DFT results

Bi₂ZrY₂Se (101̄4) (P6₃/mmc) by r2SCAN meta-GGA → surface energy γ 0.88 J m-2
Ca3O2 (P-3m1) by r2SCAN meta-GGA → net magnetization 0.00 Bohr magnetons per atom
Co₄Ge (I4/m) by r2SCAN meta-GGA → cell volume per atom 11.4 Å3/atom
MnCH3PO3·H2O (Pnma) by r2SCAN+rVV10, by a search for non-collinear orders → total magnetic moment allowing for noncollinear order 0.00 μB per formula unit
Ag2CuAsO4 (P1) by derived from DFT (r2SCAN) → starting DFT (r2SCAN) gap for G0W0 0.31 eV
Cu3PSe2S2 (Pmn21) by r2SCAN+rVV10 → ΔHf -0.27 eV per atom
Sc₃B₄C (101̄7) (R3̄m) by r2SCAN meta-GGA → work function Φ 3.32 eV
NbScF₇ (P2₁) by r2SCAN+rVV10 → cell volume per atom 12.6 Å3/atom
Co₂Cs₂O₅ (Cmcm) by r2SCAN meta-GGA → cell volume per atom 22.1 Å3/atom
In₂GePo (102) (I4̄2d) by r2SCAN+rVV10 → surface energy γ 0.56 J m-2
CaCuSnS2 (Pm), no spin by r2SCAN meta-GGA → ΔHf -1.11 eV per atom
NiYLaS₅ (Cc) by r2SCAN+rVV10 → density 4.31 g cm⁻³, energy above the convex hull of competing phases 123 meV atom⁻¹, cohesive energy (E_coh) 5.22 eV per atom